Simulation summary

KLiSe (No. 187) by PET-MAD-S 1.6+D3(BJ) (machine-learned potential) => bulk modulus 25 GPa
Au₂AgGa (No. 139) by HSE06 => density of states within about 0.2 eV of the Fermi level 0.290 states/eV per atom, mean Fermi velocity 12.13 10⁵ m/s
NiCoO₂ (No. 166) by r2SCAN => formation energy -1.1 eV per atom
Pt₃Se₄Te₂ (No. 156) by rVV10 => density of states within about 0.2 eV of the Fermi level 0.349 states/eV per atom, shear modulus (Hill average) 30.02 GPa, Young's modulus (Hill average) 76.56 GPa, elastic constant C11 149.3 GPa, elastic constant C12 51.41 GPa, elastic constant C13 36.44 GPa
Mg₂Cd₂Se₂TeS (No. 1) by PET-OMat-S+D3(BJ) (machine-learned potential) => formation energy -0.8 eV per atom
KLaHf₂O₆ (No. 123) by HSE06 => volume 14 Å³ per atom
Y₂Cu₂GeSn (No. 187) by PBEsol => lowest optical phonon at the zone centre (negative if imaginary) -81.97 cm⁻¹
AgBC₄N₄ (No. 215) by vdW-DF3-opt2 => volume 19 Å³ per atom
Cs2Ba2AsSb (P4mm), at 0.5 GPa by HSE06 => theoretical smallest direct gap 1.574 eV
CdHgZn6Se8 (P3m1) by LDA (remark: doubtful: it includes the strain energy of another functional's geometry) => formation energy -0.5 eV per atom
KMgSbCl₆ (No. 149) by PET-MAD-S 1.6 (machine-learned potential) (remark: without LO-TO splitting) => highest zone-center phonon frequency 287 cm⁻¹
ScGaAl2N4 (Cmmm), at 8 GPa by PBEsol => volume 9 Å³ per atom